DFT results

CsPd4Ga3 intermetallic (P4/mmm)
functional: r2SCAN+rVV10
bulk modulus K: 46 GPa

SrThSc2PtGeN (P4/nmm), element: N, hole: whole
functional: r2SCAN, with a whole hole
N K-edge E0 (first inflection, FCH): 397.3 eV
position of the lowest-energy peak in the nitrogen K-edge X-ray absorption spectrum calculated with a full 1s core hole: 397.9 eV
cross-section σ at the first nitrogen K-edge NEXAFS peak with a full 1s hole: 1.234 Mb
energy of the strongest N K-edge peak (full core hole): 401.9 eV

scandium indium hafnium oxide ScInHfO5 (Pnma), (101) facet
functional: r²SCAN
E_surf: 0.8 J/m²

tantalum indium carbide Ta6In3C4 (P-6m2)
functional: r²SCAN
formation energy: -0.5 eV atom⁻¹

strontium tin fluoride SrSnF6 (R-3)
functional: r²SCAN
formation energy: -3.3 eV atom⁻¹

SrRh2O4 (Pnma)
functional: HSE
calculated band-gap energy: 2.5 eV

strontium rhenium oxide SrReO4 (Cmcm)
functional: HSE
mass per unit volume: 6.82 g/cm3
ΔE vs. competing phases: 72 meV atom⁻¹

magnesium zinc oxide Mg2Zn3O5 (Pna21), (150) facet
functional: r²SCAN
E_surf: 1.3 J/m²

IPS2Zn4 (I-4)
functional: the study of doping limits (r2SCAN, against HSE06's band edges)
p-type doping limit above the VBM: 0.98 eV
EC − EF at the n-type doping limit: 1.16 eV
lesser of the p-type doping limit above EV and the n-type doping limit below EC: 0.98 eV

calcium hafnium oxide CaHf15O31 (P1)
functional: r²SCAN
mass per unit volume: 9.49 g/cm3
ΔE vs. competing phases: 48 meV atom⁻¹
cohesive energy per atom: 7.69 eV atom⁻¹

sodium titanium oxide NaTi5O4 (P-3m1), compare: mixture
functional: RPBE against the same mixture relaxed again
E_RPBE(compound) − E_RPBE(competing-phase mixture): 22 meV atom⁻¹

Mg5TeSe3S (Cm), (201) surface
functional: r2SCAN+rVV10
E_surf: 0.6 J/m²

Ca2TiO4 (Pbca)
functional: r²SCAN
average volume per atom: 12 Å^3/atom

nickel tantalum oxide Ni3Ta7O20 (Cmmm)
functional: r²SCAN
remark: the magnetic order is undecided
max. atomic moment: 1.57 μB
net magnetization: 0.17 T
spin polarization ratio at the Fermi energy (absolute value): 100 %
min(E_non-FM) − EFM: -1 meV per magnetic atom

Ca2Ge3 (P21/m)
functional: r²SCAN
bulk modulus K: 55 GPa

scandium zirconium lead boride Sc2Zr3Pb2B8 (P-3m1)
functional: r²SCAN
average volume per atom: 13 Å^3/atom